Formula; Case; Method; Remark; ¹⁷O Fermi contact term [MHz]; ¹⁷O dipolar hyperfine coupling T (A∥ = a_iso + 2T) [MHz]; ¹⁷O quadrupole coupling constant [MHz]; net spin within the atom's Voronoi cell [electrons]
m-zirconium(IV) oxide; yttrium at the zirconium position, charge +1, spin 1, about C1 symmetry, nucleus: O with 2 Zr at 2.17 to 2.20 Å and 1 Y at 2.37 Å, with the most spin; DD-PBE0 on HSE06 geometries; a lower, rearranged state exists; -19.7; -59.5; -14.2; 0.800